Compound  Symmetry  System  measured  Method  Remark  Result
La2RuVO6  P21/c  -  -  DFT-r2SCAN  -  cell volume per atom 12.2 Å³ per atom
Mg2PtSi  P63/mmc  -  -  r2SCAN+rVV10  -  mass density 6.76 g cm⁻³; E_hull (compound itself excluded from the hull) -19 meV/atom; crystal binding energy relative to isolated atoms 4.28 eV atom⁻¹; DOS at EF 0.20 per eV per atom
Zn3S2O11Te  P1  -  -  G0W0@r2SCAN  -  theoretical smallest vertical QP gap minus fundamental QP gap (G₀W₀ without e–h interaction) 0.04 eV
VCrLi2O4  C2/m  gap: own, wavelength: 589, thickness: 500  -  r2SCAN+U  -  theoretical optical absorption edge minus bandgap 0.35 eV; optical absorption coefficient α at 589 nm 1.15 per μm; theoretical maximum solar cell efficiency for a film 500 nm thick 14.7 %; RI at 589 nm 2.04; optical anisotropy Δn (589 nm) 0.650
Tl2Hg2Se3S  P1  -  -  DFT-r2SCAN  -  optical dielectric constant calculated with r2SCAN 8.12
S2Br3ClO3  P-1  -  -  r2SCAN+D4  -  E_f -0.56 eV atom⁻¹
YbIBr  P3m1  -  -  r2SCAN+rVV10  -  cell volume per atom 35.1 Å³ per atom
Bi2AgO2I3  P4/nmm  -  -  r2SCAN+rVV10  -  cell volume per atom 25.9 Å³ per atom
CoS2 (cobalt disulphide)  C2/m  -  CoS2 (Pa-3): saturation moment per atom 0.31 μB  DFT-PBEsol  the magnetic order is undecided  magnetization M 0.06 μB per atom
AlKSeCl2  Ima2  -  -  DFT-r2SCAN  -  cell volume per atom 30.0 Å³ per atom
KSbO2  C2/c  -  -  DD-r2SCANH with spin-orbit coupling  -  theoretical bandgap 3.89 eV
Cd3PI3  Cmc21  -  -  DFT-PBE  -  mass density 4.66 g cm⁻³; E_hull (compound itself excluded from the hull) -18 meV/atom; crystal binding energy relative to isolated atoms 1.83 eV atom⁻¹
La3Sn5  Cmcm  -  -  DFT-r2SCAN  -  mass density 7.13 g cm⁻³; E_hull (compound itself excluded from the hull) 7 meV/atom; crystal binding energy relative to isolated atoms 4.31 eV atom⁻¹; DOS at EF 0.70 per eV per atom
FeCrYGe2  I-4m2  double counting: fixed, kelvin: 600  -  PBEsol+DMFT at 600 K with a fixed double counting, paramagnetic  -  charge gap of the paramagnetic DMFT solution 0.0 eV; DMFT local moment m_loc on long timescales 2.5 Bohr magnetons; DMFT local moment μ_loc (instantaneous) 3.09 Bohr magnetons
Bi3Mn4As  P-6m2  -  -  DFT-r2SCAN  -  E_f -0.10 eV atom⁻¹
Tl3PbInTe3  Fmm2  -  -  DFT-HSE06  -  theoretical bandgap 0.06 eV